Calculated properties

Compound	Symmetry	Case	Theory	Remark	Result
zinc-blende InP	F-43m	Be on In's site next to P on In's site, charge 0, Cs symmetry, local vibrational mode: the 12th highest of 13 found about its light atoms, in a phonon gap	DFT-r2SCAN	further local modes may be missing	fraction of the mode's kinetic energy on one P atom 2.71 Å from the defect P atom 0.36; mode kinetic energy fraction on the defect P 0.12; squared amplitude of the normalised mass-weighted eigenvector on a nearby In atom (highest value among 3 such atoms) 0.10; mode kinetic energy fraction on the 2nd-largest contributor of 3 nearby In atoms 0.09; modal KE fraction (nearby In, 3rd highest value of 3) 0.08; proportion of the vibrational mode's kinetic energy localised on the phosphorus neighbour with the greater share among the 2 at 2.28 Å from the defect's phosphorus 0.06
single Co adatom on Sb-substituted Ta(110) (Sb in 1/4 of the top layer)	-	-	r2SCAN+rVV10	the adatom is metastable, as it's lower once it enters or rearranges the surface; the adatom is partly embedded, or the surface buckles under it; functionals disagree on its spin; the added element's arrangement is assumed	nearest-neighbor Ta distance at the lowest-energy site 2.35 Å; Δz from the clean surface's topmost atom, at the most stable binding site 0.83 Å; Bader charge in the most favourable adsorption site -0.60 e; absolute Hirshfeld spin moment of the adatom at its most stable site 1.37 μ_B
Ir	Fm-3m	Pd on Ir's site at the 1/2⟨110⟩ 60° dislocation, Burgers vector 1/2⟨110⟩, line along ⟨110⟩, glide plane (111), one defect per 8.1 Å of line	DFT-PBEsol	-	lowest-energy site to core center distance 3.6 Å
hydrolysis of the Si–Br bond in Si(SiH3)3–Br (a cluster model of halogen-etched silicon) in aqueous solution	-	model with 6 extra explicit waters, reacting associatively in pure water	ωB97M-V/C-PCM//B3LYP-D4	this method missed its lab check	complexation free energy at 25 °C (reactant complex minus separated reactants) 27.8 kJ/mol; Gibbs free energy of the intermediate (adduct) relative to the separated reactants at 25 °C 7.0 kJ/mol; free energy of the second transition state (Si–Br bond breaking and hydrogen transfer) with respect to the isolated reactants at 25 °C 5.6 kJ/mol; ΔG_PC relative to isolated reactants (T = 25 °C) -7.7 kJ/mol
θ-Al2O3	-	Hf_Al-V_Al pair, charge +1, spin 3/2, on the Al site with 4 O at a mean 1.77 Å and the Al site with 4 O at a mean 1.77 Å, about Cs symmetry, nucleus: Al with 4 O at 1.74 to 1.80 Å, 1.8 Å from the atom with the most spin, mean of 2 alike	DFT-HSE06	the ground state is unsure; the isotropic part lacks core polarization	²⁷Al isotropic hyperfine coupling constant -9.07 MHz; b(²⁷Al) = (A_∥ − A_iso)/2 0.42 MHz
amorphous SiO2 with 4.1 OH per nm²	-	band of the Si-O stretch of OH bonded to Si (the lower in wavenumber of 2 such; one mode per cell) at the reacting site after the step O-H* + SiMe3(NMe2) → O-SiMe2(NMe2)* + CH4, 1.5 nm² cell	r2SCAN+rVV10	such values missed their lab check in r2SCAN+rVV10; one small patch, and a learned potential made the glass; noisy force constants; the product may have lower forms	harmonic vibrational wavenumber ν̃ 940 cm⁻¹
amorphous indium zinc oxide with an atomic In:Zn ratio of 2:1	-	In atom (with a share of the trapped electrons; neighbours O at 2.17, 2.22, 2.22, 2.25 and 2.64 Å; nearest metal In at 2.83 Å; 5.46 Å from the defect) at interstitial H (charge -1; as a hydroxyl; nearest metals Zn at 2.4 Å, In at 2.6 Å, In at 2.7 Å, Zn at 2.8 Å and In at 2.9 Å)	HSE06 on r2SCAN geometries	such values missed their lab check, which had only other elements; a learned potential made the glass; it may ionize in a larger cell; metals trap two of the electrons, and in HSE06 such forms are almost never as stable as charge +1; includes a lasting rearrangement of the glass	¹¹⁵In quadrupole coupling C_Q (eQV_zz/h) 211 MHz; quadrupole asymmetry parameter η 0.84
W substituting for Si at the coincidence interface of Si-terminated CoSi2(111) with Ta-terminated WC-type TaN(0001)	-	one solute atom per 0.86 nm², matched at 7:12 surface cells, rotated by 10.9°, TaN strained by -2.2% and -2.2%	RPBE	the same calculation in r2SCAN missed its lab check; an idealized interface, with no sites tried inside the TaN; may depend strongly on the coverage; the conductor would break within itself first	Δ(2γ_int) per solute atom in the Rice-Wang model, solute on the CoSi2 fracture surface (negative = embrittling) 0.09 eV
Y,P-codoped polar orthorhombic HfO2 (Pca2₁) with 6.25% Y and 6.25% P on the cation sites	-	no applied stress, one quasirandom Hf28Y2P2O64 supercell, single-domain homogeneous reversal by way of the T phase (P4_2/nmc)	r2SCAN+rVV10	the tetragonal structure is distorted	mean displacement of the anion sublattice relative to the cation sublattice 0.438 Å; effective charge per anion over the polarization reversal path -1.91 e
4H-SiC	P63mc	S on C's site next to Ti on Si's site, 4H polytype, charge 0, spin 1, on the quasi-cubic site of C and the quasi-cubic site of Si, about C3v symmetry, nucleus: Ti with 4 C at 2.05 to 2.50 Å and 1 S at 2.31 Å, part of the defect and with the most spin	DFT-HSE06	transition-metal guests' couplings missed their lab check; much of the isotropic part may be the PAW potential's error; the orbital term is left out, and may be large	isotropic HFCC of titanium-47 24.6 MHz
bare tetragonal SrTiO3(001), TiO2-ended	-	ordered monolayer of the carboxylic acid C9H18O2 (R-COOH → RCOO* + H*, R = octyl, H* on a surface anion), 3.3 molecules/nm², 1 per cell	BEEF-vdW on rev-vdW-DF2 geometries	not checked against measurements	grafting energy per molecule from the vapour onto the ungrafted surface (favourable when negative) -2.39 eV
F diffusion along the coherent interface of W(001) with TiN(001)	-	matched at 1:1 surface cells, rotated by 0°, TiN strained by 5.9% and 5.9%	DFT-PBEsol	the same calculation in r2SCAN missed its lab check; an idealized interface; metastable, as the host can rebuild around the defect	E_segr vs the solute in its ground-state site in bulk W (<0 = bound) -1.94 eV
AlN	-	point defect Ag_Al, μ_tot(q = 0) = 2 μB, μ_tot(q = -1) = 1 μB	DFT-r2SCAN	such energies were too low in their lab check	vertical emission energy for recombination of a conduction band electron with the defect in charge state 0 3.08 eV; vertical photoionization energy for electron emission from charge state -1 4.03 eV; vertical emission energy for recombination of a valence band hole with the defect in charge state -1 0.88 eV; vertical valence-band-to-defect transition energy, initial charge 0 1.83 eV
transgranular (lattice) diffusion of O in fcc Au	-	-	RPBE	the same calculation in r2SCAN missed its lab check	sum of migration energy and any defect formation energy 0.56 eV
ferroelectric orthorhombic ZrO2 (space group Pca21) with 1.56% of the anion sites occupied by N and 1.56% by H	-	Pbcm-mediated uniform switching, O displaced through the metal planes, Zr32O62NH supercell, no external stress	r2SCAN+rVV10	this method missed its lab check; real films switch at far lower fields	ideal coercive field from the steepest point of the switching energy profile, forward 13.9 MV/cm; intrinsic coercive field from the maximum slope of the switching path, backward 13.7 MV/cm
isolated Bi adatom on Pd(111)	-	-	r2SCAN+rVV10	this method missed its lab check on barriers; the slab's magnetism may be an artefact	ΔE_hop, easy direction 0.119 eV